First-principles data

r2SCAN+rVV10 predicts that Ga(010) on YVO4(110) (zircon structure) has an interface spacing of 1.54 Å.

r2SCAN+rVV10 predicts that CaWO₄(001) with a TiN(001) overlayer has an interface spacing of 2.09 Å.

dielectric-dependent PBE0 predicts that amorphous Ta1O1.52N0.65 on Si3Ge (remark: a learned potential made the glass; this method failed its lab check) has a calculated dielectric film band gap (Eg) of 3.812 eV.

r2SCAN+rVV10 gives the cubic HoRh(110)/cubic AgSbF₆(110) interface a shortest nearest-neighbor distance across the interface of 2.18 Å and an interfacial dipole of -1.90 eV.

r2SCAN+rVV10 predicts that R-3m Pt3Te4(0001) on Pnma YF3(101) has a shortest nearest-neighbor distance across the interface of 3.03 Å and an interfacial dipole of -0.32 eV.

r2SCAN+rVV10 predicts that the tetragonal BPO₄(100)/tetragonal Si₃Ge(112) [diamond structure (110)] interface has a work of separation W_sep of 0.62 J m-2, a shortest nearest-neighbor distance across the interface of 1.74 Å and an interfacial dipole of 0.54 eV.

r2SCAN+rVV10 with HSE06 band edges predicts that a SnSb₂Te₄/InSe van der Waals heterostructure (remark: this method failed a lab check: barrier for holes) has a valence-band offset (bottom layer minus the top layer) of -1.427 eV.

r2SCAN+rVV10 gives the hexagonal YSi₂(112̄0)/rhombohedral KErS₂(0001) interface a shortest nearest-neighbor distance across the interface of 3.39 Å and an interfacial dipole of 1.87 eV.

r2SCAN+rVV10 with HSE06 band edges predicts that P6/mmm BaAg5(11-21) on P63mc GaN(11-20) (remark: this method failed a lab check: a barrier's change between two metals on one substrate) has a Schottky barrier Φn of 1.17 eV and a Schottky barrier Φp of 2.03 eV.

DFT-r2SCAN predicts that the interface between Ni₅Ga₃ and β-Ga₂O₃(100) has a specific interfacial energy of 1.68 J m-2.

DFT-HSE06 predicts that tetragonal ZnSiAs₂(101) covered by tetragonal AgGaS₂(101) (remark: this method missed its lab check) has a valence-band offset (film minus the substrate) of -1.52 eV and a conduction-band offset (film minus the substrate) of -0.94 eV.

r2SCAN+rVV10 with HSE06 band edges predicts that cubic GeTe(100) covered by monoclinic As₂Se₃(010) has a valence-band offset (film minus the substrate) of -1.31 eV and a conduction-band offset (film minus the substrate) of 0.37 eV.

DFT-r2SCAN predicts that a Pt₃Fe electrode on a-SiO₂ (remark: a learned potential made the glass) has an effective work function of 5.110 eV, a separated-electrode WF of 5.384 eV and a work of separation W_sep without relaxation of 0.359 J m-2.

r2SCAN+rVV10 gives the orthorhombic Cr₃C₂(001)/cubic MgPd(100) interface a work of separation W_sep of 3.47 J m-2, a shortest nearest-neighbor distance across the interface of 2.25 Å and an interfacial contact potential of 0.12 eV.

r2SCAN with HSE06 band edges predicts that the interface between ZrNi₃ and AlN(0001̄) (remark: this method failed its lab check) has a Schottky barrier Φn of 2.37 eV and a Schottky barrier Φp of 3.24 eV.

r2SCAN+rVV10 predicts that I4/mmm HfH2(101) on Pnma LaInO3(110) has a shortest nearest-neighbor distance across the interface of 1.93 Å and an interfacial dipole of 1.14 eV.